According to BLYP, a (100)-oriented surface of FeB-type TiSi (film thickness 9.7 Å) has a D(E) averaged from about 0.2 eV below to about 0.2 eV above EF of 0.639 states/eV per atom. According to r2SCAN meta-GGA, the (100) surface of RuCoGeSi (P21) (4.6 Å film) has a D(E) averaged from about 0.2 eV below to about 0.2 eV above EF of 0.660 states/eV per atom, a spin polarisation in the vicinity of the Fermi level of -12.90 % and a largest on-site spin moment of 1.201 Bohr magnetons. According to DFT (PBE), a (001)-oriented surface of rock-salt YAs (Fm-3m, cubic) (film thickness 11.7 Å) has a D(E) averaged from about 0.2 eV below to about 0.2 eV above EF of 0.085 states/eV per atom. According to DFT (PBE), monoclinic PtSnNbS6 (Cm, monoclinic) has a D(E) averaged from about 0.2 eV below to about 0.2 eV above EF of 0.403 states/eV per atom. At the AM05 level, PtCu5 (C2/m) shows a D(E) averaged from about 0.2 eV below to about 0.2 eV above EF of 0.315 states/eV per atom. According to revPBE, a (010)-oriented surface of orthorhombic WP2 (film thickness 11.1 Å) has a D(E) averaged from about 0.2 eV below to about 0.2 eV above EF of 0.349 states/eV per atom. At the PBE+D3(BJ) level, a freestanding sheet of monoclinic SnVS4 (P2/m, monoclinic) (number of layers: 1) (remark: doubtful: the cell's symmetry or starting geometry may have kept it from a lower structure) shows a D(E) averaged from about 0.2 eV below to about 0.2 eV above EF of 0.444 states/eV per atom and a spin polarisation in the vicinity of the Fermi level of 70.68 %. At the DFT (PBE) level, the (010) surface of MnP-type PdSi (Pnma) (5.2 Å film) shows a D(E) averaged from about 0.2 eV below to about 0.2 eV above EF of 0.390 states/eV per atom. At the DFT (PBE) level, a (100)-oriented surface of orthorhombic VTa (Cmmm, orthorhombic) (film thickness 4.8 Å) shows a D(E) averaged from about 0.2 eV below to about 0.2 eV above EF of 0.927 states/eV per atom. At the DFT (PBEsol) level, monoclinic Cu5Ni2 (C2/m, monoclinic) shows a D(E) averaged from about 0.2 eV below to about 0.2 eV above EF of 0.531 states/eV per atom. According to DFT (PBE), the (110) surface of YInN2 (P4/mmm) (9.6 Å film) (remark: doubtful) has a D(E) averaged from about 0.2 eV below to about 0.2 eV above EF of 0.061 states/eV per atom. According to DFT (PBEsol), a (001) film of GdSb (about 9 Å thick) (remark: doubtful) has a D(E) averaged from about 0.2 eV below to about 0.2 eV above EF of 0.170 states/eV per atom and a spin polarisation in the vicinity of the Fermi level of 29.60 %.